Relaxed structures from a DFT study of interstitial O near the interface of Al2O3 on GaN(0001)

They can include metastable forms and reference structures, such as a clean host or a free molecule. Learned potentials proposed many of the starting structures, and made any amorphous part.

A periodic cell (Al52Ga75H4N75O80), relaxed in r2SCAN:
286
Lattice="11.4785 0 0 -0.4415 11.47 0 -0.3313 -0.3754 23.6772" pbc="T T T"
N 5.598 3.218 -0.001
N 0.794 10.078 0.049
N 8.747 2.436 0.131
N 2.541 3.984 0.103
N 7.863 5.459 0.069
N 6.949 8.547 0.139
N 6.54 0.153 0.226
N 0.343 1.67 0.206
N 10.969 4.741 0.161
N 4.75 6.251 0.2
N 10.043 7.813 0.2
N 3.891 9.348 0.179
N 1.691 7.041 0.273
N 9.167 10.868 0.252
Ga 5.162 1.464 0.686
Ga 2.162 2.175 0.718
Ga 7.358 3.708 0.702
Ga 8.306 0.7 0.838
Ga 10.478 2.979 0.798
Ga 4.323 4.45 0.773
Ga 1.236 5.222 0.821
Ga 9.589 5.994 0.782
Ga 6.563 6.739 0.773
Ga 3.48 7.561 0.829
Ga 0.322 8.329 0.803
Ga 8.693 9.053 0.834
Ga 5.66 9.811 0.817
Ga 2.544 10.61 0.754
Ga 10.964 11.322 0.802
N 5.183 1.427 2.674
N 2.11 2.187 2.687
N 10.499 2.953 2.744
N 7.395 3.709 2.695
N 4.307 4.475 2.732
N 9.613 6.005 2.741
N 6.53 6.774 2.735
N 0.343 8.314 2.749
N 2.537 10.608 2.716
N 10.948 11.361 2.742
N 8.286 0.672 2.769
N 1.228 5.247 2.76
N 3.434 7.552 2.765
N 8.723 9.074 2.774
N 5.642 9.842 2.757
Ga 3.429 0.921 3.349
Ga 5.638 3.2 3.344
Ga 6.506 0.169 3.364
Ga 0.352 1.681 3.369
Ga 8.722 2.462 3.377
Ga 2.547 3.961 3.372
Ga 10.937 4.738 3.386
Ga 7.842 5.486 3.356
Ga 4.761 6.262 3.361
Ga 1.665 7.034 3.388
Ga 10.052 7.791 3.379
Ga 6.958 8.558 3.389
Ga 3.867 9.344 3.374
Ga 0.788 10.092 3.392
Ga 9.173 10.862 3.386
N 6.511 0.171 5.315
N 3.416 0.925 5.309
N 0.34 1.68 5.327
N 8.73 2.455 5.334
N 5.635 3.212 5.304
N 2.532 3.971 5.331
N 10.932 4.737 5.342
N 7.841 5.504 5.313
N 4.75 6.278 5.316
N 1.653 7.031 5.338
N 10.052 7.796 5.333
N 6.959 8.579 5.337
N 3.859 9.345 5.325
N 0.774 10.091 5.338
N 9.174 10.868 5.338
Ga 5.18 1.435 5.949
Ga 4.308 4.488 5.931
Ga 6.523 6.787 5.943
Ga 3.42 7.555 5.947
Ga 8.279 0.667 5.962
Ga 2.096 2.189 5.98
Ga 10.498 2.952 5.978
Ga 7.398 3.725 5.955
Ga 1.214 5.25 5.984
Ga 9.602 6.013 5.961
Ga 0.335 8.308 5.98
Ga 8.735 9.081 5.966
Ga 5.627 9.86 5.954
Ga 2.534 10.616 5.968
Ga 10.939 11.37 5.984
N -0.089 -0.106 7.94
N 8.277 0.664 7.917
N 5.164 1.445 7.897
N 2.085 2.192 7.944
N 10.501 2.946 7.941
N 7.397 3.73 7.91
N 4.302 4.502 7.878
N 9.593 6.013 7.914
N 6.526 6.811 7.89
N 3.407 7.564 7.898
N 0.335 8.303 7.935
N 8.75 9.086 7.917
N 5.617 9.881 7.903
N 2.517 10.619 7.916
N 1.201 5.252 7.957
Ga 8.722 2.444 8.545
Ga 5.618 3.224 8.514
Ga 2.555 3.978 8.54
Ga 7.825 5.524 8.547
Ga 4.752 6.296 8.481
Ga 6.961 8.616 8.506
Ga 3.849 9.355 8.53
Ga 6.496 0.2 8.562
Ga 3.416 0.917 8.572
Ga 0.328 1.659 8.614
Ga 10.891 4.742 8.576
Ga 1.66 7.045 8.576
Ga 10.051 7.785 8.569
Ga 0.776 10.074 8.604
Ga 9.179 10.876 8.57
N 4.757 6.322 10.404
N 6.966 8.679 10.438
N 6.463 0.265 10.515
N 3.393 0.91 10.528
N 8.722 2.451 10.49
N 5.609 3.249 10.451
N 2.579 3.981 10.506
N 7.789 5.535 10.509
N 10.05 7.759 10.52
N 3.835 9.37 10.466
N 9.2 10.895 10.516
N 0.319 1.631 10.609
N 10.855 4.744 10.557
N 1.674 7.017 10.566
N 0.783 10.012 10.567
Ga 7.377 3.722 11.047
Ga 1.198 5.21 11.031
Ga 6.485 6.878 11.049
Ga 2.106 2.195 11.132
Ga 10.457 2.929 11.141
Ga 4.357 4.564 11.069
Ga 3.466 7.589 11.078
Ga 8.756 9.118 11.064
Ga 5.604 9.935 11.063
Ga 8.262 0.666 11.19
Ga 5.112 1.525 11.192
Ga 9.512 6.034 11.24
Ga 0.317 8.232 11.247
Ga 2.521 10.596 11.203
Ga -0.526 11.265 11.288
H 8.29 0.593 12.724
O 6.528 7.412 12.807
O 7.318 3.387 12.88
O 4.772 4.812 12.909
O 1.044 4.993 12.879
O 3.837 7.537 12.886
O 9.054 8.991 12.895
O 5.265 10.055 12.868
O 4.695 2.006 12.992
O 1.875 2.383 12.969
O 10.418 3.008 13.099
O 8.987 6.188 13.09
O 0.186 7.83 13.143
O -0.261 10.704 13.082
O 2.526 10.816 13.075
Al 8.078 7.734 13.618
Al 0.604 3.457 13.733
Al 5.626 3.361 13.763
Al 5.241 8.445 13.782
Al 8.742 2.967 13.913
Al 4.022 6.098 13.908
Al 0.821 6.379 13.957
Al 4.113 10.973 13.988
Al 10.548 9.212 14.056
Al 1.122 11.077 14.299
Al 3.008 2.338 14.372
O 8.695 1.399 14.755
Al 9.334 5.823 14.818
O 2.423 6.199 14.76
O 6.911 8.701 14.774
O 5.612 0.516 15.002
O 4.172 3.609 14.988
O -0.339 5.44 14.968
O 5.078 6.894 15.044
O 4.244 9.475 14.984
O 3.166 0.687 15.145
O 9.554 7.676 15.102
O 0.479 0.765 15.184
O 6.705 3.041 15.237
O 8.987 4.131 15.179
O 0.672 9.55 15.209
O 9.422 10.306 15.16
O 1.474 3.1 15.266
Al 10.191 0.551 15.356
Al 7.068 1.248 15.619
O 7.564 6.038 15.716
Al 7.89 9.771 15.823
Al 6.47 7.406 16.104
Al 7.481 4.308 16.307
Al 4.564 0.859 16.508
Al 2.467 6.528 16.501
O 7.75 -0.258 16.553
Al 0.702 2.065 16.596
Al 4.344 3.97 16.716
Al 4.074 9.208 16.674
O 10.389 1.562 16.786
Al -0.205 5.3 16.765
O 2.641 8.239 16.83
O 0.774 6.746 16.917
Al 0.914 8.903 16.861
Al 9.435 7.779 16.992
O 7.822 8.46 17.002
O 6.17 1.476 17.236
O 3.826 2.369 17.263
O 9.748 6.069 17.333
O 5.93 4.527 17.369
O 3.223 5.22 17.4
O 5.294 8.059 17.351
O 10.683 8.956 17.406
O 0.122 3.704 17.453
O 4.015 10.788 17.477
O 8.574 3.889 17.747
Al 9.568 2.493 17.991
Al 7.183 0.398 18.114
O 1.524 1.451 18.122
O 1.518 9.834 18.42
O 8.483 1.318 18.762
Al 9.085 5.262 18.871
Al 3.331 2.304 18.959
Al 5.041 7.67 19.061
O 9.067 7.987 19.072
Al 10.272 9.432 19.099
Al 1.57 -0.019 19.163
Al 5.894 4.603 19.195
O 5.952 10.768 19.247
Al 0.396 3.439 19.343
O 8.665 10.367 19.273
O -0.596 11.099 19.34
O 10.589 2.245 19.439
O 2.196 3.667 19.362
Al 2.98 5.294 19.401
O 4.672 5.986 19.416
O 3.734 8.826 19.43
Al 4.141 10.655 19.38
O 10.833 4.927 19.506
O 1.763 6.619 19.496
O 3.407 0.587 19.586
Al 1.927 8.464 19.609
Al 9.859 0.576 19.671
O 4.827 3.242 19.674
O 7.516 5.095 19.766
O 9.582 6.873 19.82
Al 7.204 9.62 19.784
O 6.454 8.082 19.941
O 0.096 8.41 19.939
Al -0.018 6.58 19.989
O 1.603 -0.283 21.144
O 0.58 3.519 21.331
O 3.057 5.104 21.329
O 3.99 10.611 21.337
O 9.363 0.656 21.422
O 6.753 2.089 21.37
O 1.997 8.656 21.445
O 3.44 2.258 21.573
Al 5.251 2.924 21.583
O 9.003 3.847 21.602
O 5.782 4.743 21.585
O 7.33 9.7 21.571
Al 3.176 0.441 21.696
Al 7.579 5.083 21.709
O -0.506 6.234 21.71
O 4.801 7.62 21.747
O 10.081 9.252 21.67
O 7.962 6.862 21.79
Al 0.483 9.624 21.8
Al 8.368 2.127 21.924
Al 2.263 3.602 21.894
Al 6.62 8.057 21.87
Al 10.676 4.441 21.962
Al 4.473 5.878 22.023
Al 9.642 7.442 21.995
Al 3.638 8.982 21.996
Al 8.81 10.47 22.105
H 6.234 -0.244 22.881
H -0.012 1.287 22.862
H 1.339 6.667 22.93
N 3.095 0.493 23.667

A periodic cell (Al52Ga75H4N75O80, charge -1, net moment 1 μB), relaxed in r2SCAN:
286
Lattice="11.4785 0 0 -0.4415 11.47 0 -0.3313 -0.3754 23.6772" pbc="T T T"
N 0.794 10.099 0.027
N 2.537 3.995 0.077
N 7.885 5.49 0.079
N 4.745 6.29 0.078
N 6.551 0.176 0.245
N 0.348 1.693 0.205
N 8.764 2.448 0.162
N 10.985 4.793 0.156
N 1.693 7.07 0.246
N 6.987 8.559 0.165
N 3.906 9.396 0.192
N 10.053 7.829 0.295
N 9.167 10.889 0.3
Ga 5.169 1.484 0.677
Ga 2.17 2.201 0.71
Ga 7.371 3.734 0.696
Ga 4.338 4.509 0.697
Ga 6.535 6.743 0.73
Ga 2.546 10.645 0.728
Ga 10.496 3.018 0.792
Ga 1.254 5.253 0.807
Ga 9.592 6.005 0.82
Ga 3.507 7.576 0.775
Ga 0.353 8.363 0.819
Ga 5.679 9.825 0.821
Ga 10.975 11.341 0.802
Ga 8.311 0.724 0.872
Ga 8.697 9.08 0.893
N 5.192 1.441 2.671
N 2.122 2.205 2.681
N 10.517 2.975 2.742
N 7.407 3.727 2.694
N 4.319 4.498 2.688
N 1.245 5.268 2.75
N 6.534 6.787 2.716
N 3.447 7.568 2.734
N 2.545 10.632 2.702
N 10.963 11.378 2.748
N 8.297 0.689 2.798
N 9.626 6.017 2.77
N 0.365 8.335 2.763
N 8.735 9.09 2.818
N 5.658 9.857 2.763
Ga 3.441 0.937 3.345
Ga 5.642 3.221 3.324
Ga 4.769 6.278 3.341
Ga 6.514 0.183 3.372
Ga 0.366 1.698 3.367
Ga 8.737 2.484 3.379
Ga 2.569 3.982 3.351
Ga 10.959 4.754 3.393
Ga 7.844 5.506 3.354
Ga 1.69 7.052 3.383
Ga 10.073 7.805 3.393
Ga 6.962 8.563 3.395
Ga 3.875 9.358 3.355
Ga 0.806 10.114 3.4
Ga 9.19 10.881 3.405
N 6.523 0.177 5.324
N 3.43 0.932 5.307
N 0.356 1.687 5.325
N 8.748 2.465 5.336
N 5.646 3.223 5.291
N 2.549 3.98 5.316
N 10.953 4.746 5.348
N 7.854 5.516 5.312
N 4.763 6.289 5.304
N 1.673 7.042 5.337
N 10.072 7.806 5.344
N 6.972 8.583 5.344
N 3.872 9.354 5.315
N 0.792 10.103 5.348
N 9.193 10.876 5.354
Ga 5.192 1.446 5.948
Ga 7.411 3.736 5.946
Ga 4.321 4.5 5.922
Ga 6.532 6.792 5.947
Ga 3.44 7.566 5.948
Ga -0.081 -0.09 5.999
Ga 8.295 0.675 5.965
Ga 2.112 2.199 5.974
Ga 10.518 2.959 5.98
Ga 1.237 5.26 5.984
Ga 9.618 6.022 5.964
Ga 0.354 8.317 5.988
Ga 8.749 9.085 5.974
Ga 5.638 9.862 5.957
Ga 2.554 10.623 5.974
N 8.298 0.657 7.918
N 5.178 1.444 7.896
N 2.099 2.194 7.936
N 10.525 2.944 7.94
N 7.418 3.734 7.897
N 4.314 4.508 7.868
N 9.614 6.017 7.914
N 6.539 6.809 7.894
N 3.431 7.571 7.9
N 0.354 8.306 7.942
N 8.764 9.08 7.924
N 5.633 9.87 7.907
N 2.541 10.621 7.925
N -0.073 -0.105 7.956
N 1.225 5.256 7.957
Ga 8.741 2.443 8.533
Ga 5.636 3.231 8.497
Ga 2.574 3.972 8.544
Ga 7.846 5.526 8.548
Ga 4.768 6.296 8.494
Ga 6.979 8.609 8.524
Ga 6.514 0.19 8.552
Ga 3.424 0.925 8.583
Ga 0.352 1.661 8.633
Ga 10.912 4.742 8.572
Ga 1.685 7.051 8.58
Ga 10.07 7.787 8.588
Ga 3.868 9.355 8.553
Ga 0.798 10.076 8.615
Ga 9.195 10.862 8.587
N 5.628 3.253 10.421
N 4.774 6.313 10.418
N 6.488 0.231 10.496
N 3.397 0.921 10.536
N 8.741 2.442 10.467
N 2.597 3.966 10.506
N 10.883 4.733 10.541
N 7.819 5.535 10.504
N 10.077 7.756 10.537
N 6.983 8.654 10.457
N 3.854 9.366 10.498
N 9.209 10.857 10.535
N 0.343 1.624 10.63
N 1.705 7.023 10.563
N 0.81 10.015 10.575
Ga 7.396 3.721 11.023
Ga 1.226 5.212 11.007
Ga 5.155 1.51 11.146
Ga 10.473 2.922 11.137
Ga 4.37 4.55 11.073
Ga 6.506 6.858 11.071
Ga 3.493 7.579 11.12
Ga 8.76 9.08 11.136
Ga 5.634 9.911 11.086
Ga 8.279 0.657 11.167
Ga 2.121 2.206 11.214
Ga 2.539 10.612 11.218
Ga 9.55 6.017 11.254
Ga 0.347 8.235 11.256
Ga -0.518 11.252 11.292
H 8.304 0.604 12.697
O 7.309 3.395 12.837
O 1.095 5.034 12.838
O 6.527 7.338 12.84
O 4.82 1.898 12.917
O 4.73 4.759 12.929
O 3.869 7.498 12.929
O 5.335 9.989 12.903
O 9.002 8.862 12.959
O 1.817 2.463 13.052
O 10.373 3.011 13.068
O 9.091 6.101 13.088
O -0.278 10.661 13.074
O 2.542 10.858 13.103
O 0.245 7.854 13.152
Al 5.572 3.291 13.709
Al 8.052 7.538 13.729
Al 0.478 3.604 13.797
Al 8.695 2.904 13.862
Al 0.845 6.384 13.945
Al 5.296 8.366 13.87
Al 4.029 6.06 13.961
Al 4.159 10.894 13.95
Al 10.524 9.156 14.065
Al 1.085 11.145 14.296
Al 2.77 2.404 14.564
O 8.597 1.323 14.698
O -0.273 5.215 14.833
Al 9.408 5.726 14.849
O 2.417 6.193 14.789
O 6.921 8.59 14.886
O 5.472 0.504 15.047
O 4.079 3.553 15.012
O 4.228 9.425 14.986
O 0.334 0.81 15.101
O 6.662 2.988 15.137
O 5.076 6.804 15.143
O 9.777 7.614 15.085
O 9.005 4.004 15.179
O 0.699 9.662 15.242
O 9.399 10.245 15.18
Al 10.076 0.502 15.328
O 2.975 0.768 15.256
O 7.586 6.023 15.29
O 1.304 3.15 15.376
Al 6.984 1.205 15.58
Al 7.905 9.668 15.896
Al 7.444 4.312 16.104
Al 6.55 7.227 16.276
Al 4.433 0.887 16.53
Al 2.393 6.529 16.535
O 7.208 11.124 16.529
Al 0.535 1.94 16.602
Al 4.251 3.989 16.734
Al -0.21 5.063 16.665
Al 4.06 9.187 16.685
O 10.216 1.443 16.801
O 9.675 5.829 16.934
O 0.717 6.474 16.915
Al 9.703 7.647 16.946
O 2.555 8.254 16.852
Al 0.991 9.2 16.91
O 8.084 8.357 17.048
O 6.15 1.512 17.224
O 5.905 4.451 17.2
O 3.784 2.402 17.371
O 5.32 8.14 17.365
O -0.139 3.522 17.491
O 3.244 5.288 17.455
O 10.805 8.935 17.453
O 3.957 10.797 17.46
O 8.229 3.75 17.755
O 7.217 6.39 17.852
O 1.372 1.293 18.001
Al 9.534 2.515 18.007
Al 7.135 0.379 18.065
O 1.566 9.895 18.503
Al 8.835 5.623 18.653
O 8.452 1.238 18.775
Al 6.538 3.916 18.811
O 9.675 7.306 19.016
Al 3.493 2.4 19.137
Al 5.101 7.652 19.067
Al 10.224 9.304 19.13
Al 1.49 0.016 19.189
O 2.166 3.674 19.33
O 5.878 10.848 19.257
Al 0.275 3.511 19.38
O 10.663 5.013 19.374
Al 2.887 5.386 19.412
O 3.753 8.849 19.422
O 8.635 10.167 19.35
Al 4.06 10.668 19.352
O -0.664 11.018 19.358
O 10.529 2.225 19.494
O 1.613 6.674 19.451
O 3.365 0.641 19.587
O 5.101 3.169 19.627
Al 9.836 0.528 19.678
O 4.46 6.168 19.706
Al 1.948 8.465 19.656
O 7.614 4.921 19.843
Al -0.225 6.678 19.808
Al 7.073 9.744 19.9
O 6.493 8.146 19.976
O 0.103 8.534 20.097
O 1.57 -0.241 21.145
O 0.525 3.63 21.293
O 2.945 5.147 21.337
O 3.974 10.67 21.322
O 9.354 0.635 21.435
O 6.807 2.098 21.384
O 3.456 2.345 21.452
O 2.046 8.683 21.474
Al 5.337 2.99 21.598
O 10.774 6.314 21.557
Al 3.163 0.489 21.653
O 9.01 3.828 21.689
O 5.797 4.758 21.682
Al 7.583 5.076 21.698
Al 4.477 5.951 21.734
O 8.005 6.892 21.721
O 9.999 9.251 21.748
Al 0.467 9.607 21.74
O 7.232 9.798 21.668
O 4.854 7.729 21.808
Al 2.222 3.65 21.871
Al 6.637 8.087 21.896
Al 8.412 2.13 21.956
Al 10.621 4.527 21.951
Al 3.674 9.047 22.006
Al 9.61 7.512 22.143
Al 8.77 10.484 22.157
H 6.266 -0.225 22.901
H -0.006 1.295 22.861
H 1.361 6.704 22.902
N 3.1 0.54 23.634
N 5.281 2.852 23.669

A periodic cell (Al52Ga75H4N75O80), relaxed in r2SCAN:
286
Lattice="11.4785 0 0 -0.4415 11.47 0 -0.3313 -0.3754 23.6772" pbc="T T T"
N 0.8 10.062 0.012
N 8.755 2.419 0.135
N 2.543 3.982 0.078
N 10.982 4.766 0.149
N 7.884 5.47 0.081
N 4.764 6.278 0.14
N 6.546 0.151 0.222
N 0.343 1.665 0.173
N 1.702 7.044 0.249
N 3.937 9.349 0.154
N 9.124 10.838 0.203
N 10.055 7.805 0.292
N 6.985 8.541 0.279
Ga 5.17 1.476 0.673
Ga 2.17 2.17 0.691
Ga 7.373 3.703 0.697
Ga 4.327 4.471 0.737
Ga 2.558 10.61 0.71
Ga 10.948 11.31 0.742
Ga 8.313 0.695 0.842
Ga 10.489 2.988 0.775
Ga 1.249 5.224 0.81
Ga 9.603 5.978 0.827
Ga 6.557 6.697 0.819
Ga 3.495 7.566 0.809
Ga 0.357 8.334 0.823
Ga 8.733 9.067 0.925
Ga 5.661 9.831 0.862
N 5.196 1.431 2.662
N 2.122 2.186 2.662
N 10.514 2.958 2.724
N 7.408 3.712 2.689
N 4.317 4.486 2.705
N 1.243 5.252 2.749
N 3.449 7.556 2.748
N 2.549 10.609 2.682
N 10.951 11.357 2.699
N 8.3 0.668 2.771
N 9.626 6.001 2.771
N 6.538 6.766 2.759
N 0.365 8.316 2.759
N 8.743 9.078 2.832
N 5.652 9.848 2.783
Ga 3.441 0.921 3.333
Ga 0.363 1.676 3.345
Ga 5.646 3.208 3.333
Ga 6.518 0.18 3.376
Ga 8.739 2.465 3.371
Ga 2.562 3.961 3.357
Ga 10.958 4.732 3.395
Ga 7.855 5.479 3.379
Ga 4.764 6.262 3.371
Ga 1.686 7.034 3.394
Ga 10.078 7.786 3.406
Ga 6.966 8.556 3.413
Ga 3.869 9.348 3.376
Ga 0.8 10.104 3.38
Ga 9.194 10.874 3.408
N 6.526 0.176 5.32
N 3.43 0.927 5.293
N 0.354 1.68 5.306
N 8.748 2.46 5.326
N 5.648 3.219 5.293
N 2.548 3.974 5.316
N 10.952 4.738 5.346
N 7.857 5.506 5.325
N 4.762 6.283 5.319
N 1.672 7.034 5.341
N 10.073 7.797 5.349
N 3.869 9.348 5.323
N 0.79 10.099 5.329
N 9.195 10.873 5.349
N 6.974 8.578 5.351
Ga 5.19 1.442 5.946
Ga 4.319 4.491 5.932
Ga -0.077 -0.092 5.993
Ga 8.298 0.674 5.965
Ga 2.109 2.192 5.968
Ga 10.517 2.95 5.98
Ga 7.413 3.726 5.958
Ga 1.233 5.252 5.991
Ga 9.62 6.013 5.976
Ga 6.536 6.785 5.958
Ga 3.437 7.56 5.96
Ga 0.354 8.316 5.988
Ga 8.754 9.082 5.978
Ga 5.639 9.861 5.958
Ga 2.548 10.623 5.971
N -0.068 -0.097 7.947
N 8.301 0.666 7.911
N 5.177 1.45 7.89
N 2.097 2.2 7.929
N 10.522 2.947 7.941
N 7.417 3.735 7.906
N 4.314 4.509 7.874
N 9.61 6.018 7.923
N 6.543 6.809 7.899
N 3.43 7.572 7.906
N 0.352 8.311 7.94
N 8.77 9.086 7.924
N 5.635 9.876 7.901
N 2.536 10.628 7.918
N 1.22 5.258 7.961
Ga 6.518 0.199 8.541
Ga 8.74 2.448 8.545
Ga 5.635 3.233 8.507
Ga 2.572 3.976 8.547
Ga 4.771 6.297 8.498
Ga 6.982 8.613 8.516
Ga 3.866 9.364 8.542
Ga 3.424 0.933 8.578
Ga 0.353 1.668 8.632
Ga 10.907 4.745 8.582
Ga 7.845 5.526 8.565
Ga 1.68 7.055 8.581
Ga 10.071 7.786 8.591
Ga 0.796 10.082 8.613
Ga 9.2 10.876 8.577
N 5.626 3.261 10.433
N 4.78 6.323 10.421
N 6.992 8.668 10.444
N 6.498 0.251 10.477
N 3.4 0.94 10.529
N 8.736 2.456 10.482
N 2.596 3.981 10.509
N 7.812 5.54 10.527
N 10.073 7.76 10.544
N 3.854 9.385 10.482
N 9.22 10.888 10.52
N 0.347 1.643 10.63
N 10.871 4.75 10.553
N 1.698 7.037 10.564
N 0.804 10.026 10.572
Ga 1.219 5.224 11.005
Ga 5.162 1.514 11.142
Ga 10.47 2.935 11.142
Ga 7.387 3.725 11.053
Ga 4.371 4.563 11.078
Ga 6.51 6.878 11.08
Ga 3.49 7.597 11.091
Ga 8.773 9.114 11.097
Ga 5.64 9.931 11.052
Ga 8.281 0.668 11.175
Ga 2.123 2.22 11.215
Ga 2.536 10.629 11.204
Ga 9.532 6.031 11.284
Ga 0.341 8.248 11.258
Ga -0.51 11.277 11.292
H 8.304 0.598 12.705
O 1.067 5.055 12.833
O 6.562 7.41 12.84
O 4.869 1.836 12.942
O 7.295 3.39 12.876
O 4.738 4.753 12.937
O 3.889 7.526 12.89
O 9.057 8.974 12.926
O 5.363 10.053 12.863
O 1.829 2.494 13.054
O 10.373 3.032 13.077
O 9.023 6.162 13.138
O -0.247 10.721 13.081
O 2.543 10.918 13.074
O 0.225 7.883 13.17
Al 5.582 3.274 13.749
Al 8.11 7.693 13.681
Al 0.476 3.626 13.791
Al 5.284 8.433 13.819
Al 8.705 2.943 13.883
Al 4.048 6.095 13.926
Al 0.831 6.402 13.941
Al 4.186 11.02 13.87
Al 10.56 9.234 14.062
Al 1.118 11.185 14.302
Al 2.763 2.439 14.579
O 8.616 1.371 14.727
O 2.428 6.204 14.746
O -0.308 5.272 14.836
Al 9.335 5.78 14.916
O 6.948 8.653 14.868
O 4.176 9.505 14.875
O 4.102 3.552 15.018
O 5.502 0.513 15.061
O 0.375 0.845 15.132
O 5.08 6.884 15.092
O 9.647 7.666 15.111
O 2.993 0.796 15.245
O 6.637 3.007 15.238
O 8.959 4.063 15.175
O 0.698 9.684 15.245
O 9.441 10.3 15.178
Al 10.109 0.557 15.338
O 1.303 3.197 15.372
Al 6.999 1.219 15.62
O 7.541 6.015 15.655
Al 7.951 9.722 15.886
Al 6.504 7.372 16.239
Al 7.453 4.274 16.273
Al 4.451 0.895 16.526
Al 2.414 6.512 16.489
Al 3.973 9.276 16.548
O 7.258 11.165 16.53
Al 0.576 1.981 16.637
Al -0.18 5.079 16.649
Al 4.326 3.972 16.739
O 10.266 1.478 16.825
O 2.556 8.248 16.804
O 0.754 6.488 16.913
Al 0.97 9.141 16.895
O 9.723 5.875 16.996
Al 9.604 7.663 17.009
O 8.017 8.456 17.098
O 5.233 8.278 17.226
O 6.114 1.444 17.261
O 5.913 4.514 17.349
O 3.786 2.405 17.356
O 3.247 5.264 17.42
O 3.9 10.803 17.449
O -0.016 3.565 17.522
O 10.792 8.897 17.467
O 8.486 3.85 17.756
Al 9.504 2.463 18.046
Al 7.128 0.342 18.084
O 1.415 1.321 18.063
O 6.736 6.679 18.313
O 1.574 9.844 18.504
Al 9.025 5.378 18.729
O 8.465 1.17 18.778
Al 4.962 7.564 18.808
Al 3.46 2.374 19.1
O 9.68 7.25 19.073
Al 1.536 -0.015 19.196
Al 5.971 4.745 19.167
Al 10.304 9.283 19.153
O 5.938 10.606 19.155
O 8.716 10.104 19.333
Al 4.098 10.609 19.319
Al 0.305 3.445 19.376
O 2.158 3.645 19.366
Al 2.886 5.307 19.399
O 6.651 7.731 19.416
O 3.775 8.753 19.424
O -0.619 11.001 19.379
O 10.533 2.189 19.507
O 10.699 4.953 19.457
O 4.566 5.995 19.506
O 1.655 6.626 19.468
O 3.423 0.613 19.594
Al 7.183 9.436 19.598
Al 9.853 0.482 19.673
O 4.915 3.325 19.702
Al 1.959 8.423 19.659
Al -0.202 6.647 19.834
O 7.632 4.992 19.87
O 0.148 8.487 20.115
O 1.622 -0.3 21.138
O 0.547 3.587 21.311
O 3.018 5.143 21.336
O 4.021 10.614 21.283
O 9.272 0.556 21.399
O 6.738 2.038 21.393
O 7.22 9.506 21.41
O 3.438 2.293 21.503
O 2.095 8.63 21.472
Al 3.201 0.447 21.645
Al 5.288 2.962 21.572
O 5.817 4.77 21.616
O 10.791 6.279 21.579
O 9.008 3.778 21.679
Al 7.625 5.046 21.714
O 7.999 6.878 21.747
O 4.974 7.664 21.682
O 10.005 9.206 21.711
Al 0.505 9.569 21.747
Al 8.36 2.077 21.923
Al 2.243 3.63 21.869
Al 10.63 4.477 21.941
Al 4.494 5.907 21.929
Al 3.732 8.997 21.967
Al 8.691 10.375 22.039
Al 9.631 7.483 22.139
Al 6.677 7.999 22.138
H -0.007 1.287 22.828
H 6.222 -0.24 22.876
H 1.371 6.685 22.906
N 3.114 0.5 23.627
N 5.275 2.856 23.665
